{"formula": "gaseous AlBr3⁻", "case": "doublet, anion of: aluminium tribromide", "xc": "ωB97X-D3(BJ)", "E_ZPE [eV]": 0.083}
{"formula": "Cu3SbSe4", "sg": "I-42m, tetragonal", "case": "geometry optimized at the r²SCAN level", "xc": "PBEsol", "product of bulk resistivity and electron mean free path for current along a, with constant mean free path [×10⁻¹⁶ Ω m²]": 36.8, "resistivity–mean free path product for transport along c, constant-λ approximation [×10⁻¹⁶ Ω m²]": 55.5, "ρ·λ (constant-MFP model, with ρ taken as 3/Tr σ) [×10⁻¹⁶ Ω m²]": 41.5}
{"formula": "gas-phase dissociative electron attachment e⁻ + Hdmae → CH2NMe2 + CH2OH⁻", "case": "parent molecule: 2-dimethylaminoethanol", "xc": "ωB97M-V//ωB97X-D3(BJ)", "remark": "not checked against measurements", "thermodynamic energy threshold E_thr at 0 K [eV]": 3.56}
{"formula": "Cu (110), bare", "case": "H2 adsorbed, 1.08 nm² surface unit cell, gas-phase pressure of 10 Pa", "xc": "transition-state theory on optB88-vdW//r2SCAN+rVV10", "remark": "not checked against measurements", "log10 of the equilibrium fractional coverage by the intact molecule at 250 °C, ignoring reactions": -10.1}